When BaLu2S4 (space group Fd-3m) is calculated with hybrid DFT (HSE06), the heat of formation is -2.21 eV/atom.

We ran DFT (r2SCAN) on ordered Hf0.5Zr0.5TaGe (space group I4mm, No. 107) and found that its softest optical mode frequency at q = 0 (negative if unstable) is 101.0 cm-1.